Simulation summary

crystal & symmetry & theory & result \\
\hline
Cs2 F6 K1 Np1 & No. 166 & r2SCAN+U & number of electrons in occupied 5p states per Cs atom 5.9; centre of gravity of the occupied Cs 5p states with respect to the top of the valence band -10.05 eV; number of electrons in occupied 3p states per K atom 6.0; centre of gravity of the occupied K 3p states with respect to the top of the valence band -13.86 eV; number of electrons in occupied 6d states per Np atom 1.0; centre of gravity of the occupied Np 6d states with respect to the top of the valence band -6.30 eV \\
As1 Ge1 Te3 Tl1 & No. 11 & r2SCAN+rVV10 & number of electrons in occupied 5s states per Te atom 1.8; centre of gravity of the occupied Te 5s states with respect to the top of the valence band -11.16 eV; number of electrons in occupied 5p states per Te atom 4.1; centre of gravity of the occupied Te 5p states with respect to the top of the valence band -2.72 eV \\